Computed values

DD-PBE0 on HSE06 geometries gives Hf on La's site next to Hf on La's site in hexagonal La2O3 [P-3m1] (charge +1, spin 1/2, about C1 symmetry, nucleus: La with 7 O at 2.38 to 2.73 Å, 3.99 Å from the atom with the most spin) (remark: this charge is never the stable one; the isotropic part lacks core polarization) a ¹³⁹La isotropic hyperfine coupling constant of 23.1 MHz and a ¹³⁹La dipolar hyperfine term A$_{dip}$ (A∥ = A$_{iso}$ + 2A_dip) of -0.49 MHz.